Computed values

Ga6IrY (space group P4/mmm, tetragonal) by DFT (r2SCAN) → electronic density of states at the Fermi level N(E_F) 0.30 per eV per atom
In2Ag13 (space group P-1, triclinic) by DFT (r2SCAN) → electronic density of states at the Fermi level N(E_F) 0.27 per eV per atom